With r²SCAN with semicore states, we obtain for an In atom (bonded to 5 O at 2.05 to 2.32 Å) in a-InZnO (In:Zn = 2:1) (undefected host, quenched structure no. 4) (remark: such values missed their lab check, which had only other elements; a learned potential made the glass) a ¹¹⁵In quadrupolar coupling constant C_Q of 348 MHz. With r²SCAN with semicore states, we obtain for an In atom (bonded to 5 O at 2.10 to 2.28 Å) in a-InGaO (In:Ga = 2:1) (undefected host, quenched structure no. 8) (remark: such values missed their lab check, which had only other elements; a learned potential made the glass; the sign means little, as η is near 1) a ¹¹⁵In quadrupolar coupling constant C_Q of -171 MHz. Calculations on an In atom (bonded to 6 O at 2.12 to 2.59 Å) in a-InZnO (In:Zn = 5:1) (undefected host, quenched structure no. 5) with LAK on r²SCAN geometries (remark: such values missed their lab check, which had only other elements; a learned potential made the glass) yield a ¹¹⁵In quadrupolar coupling constant C_Q of 148 MHz. Calculations on an In atom (bonded to 5 O; 3.57 Å from the defect) at an O vacancy with one H 3.5 Å away (charge -1; as H on metal; the missing O was bonded to 2 In and 1 Ga; the metals nearest to the vacant site are In at 1.7 Å, In at 1.8 Å, In at 2.1 Å, In at 3.0 Å and In at 3.6 Å) in amorphous In-Ga-Zn oxide (In:Ga:Zn = 4:1:1) with HSE06 on r²SCAN geometries (remark: such values missed their lab check, which had only other elements; a learned potential made the glass; it may ionize in a larger cell; metals trap two of the electrons, and in HSE06 such forms are almost never as stable as charge +1) yield a ¹¹⁵In quadrupolar coupling constant C_Q of 218 MHz.